First-principles data

- Zr₄C₃ (zirconium carbide) (space group C2/m), isolated Be impurity: DFT (r2SCAN) Be solution enthalpy 0.34 eV, solution enthalpy ΔH_sol of Be at the solid solubility limit 0.61 eV, relaxation volume of the Be solute 7.5 Å³